Crystal; System; Theory; Remark; Formation energy E_f with respect to solid aluminum and gaseous CH₄ and H₂ [eV]; Adsorption energy relative to that on the clean surface (positive = destabilized) [eV]
adsorbed Al(CH₃) on RhAl(110) (mixed Al/Rh termination, P precoverage 5.9 nm⁻²); simulation cell of 1.01 nm² in the surface plane; optB88-vdW//rev-vdW-DF2; "the same calculation in rev-vdW-DF2 missed its lab check on clean surfaces; the surface itself rearranges"; -1.10; -0.06